Simulation summary

BaKNbO4 [P-1] by HSE06 -> calculated lowest direct bandgap 5.94 eV
BaMgTe2 [R-3m] by PBE -> total magnetic moment per atom 0.0 μB per atom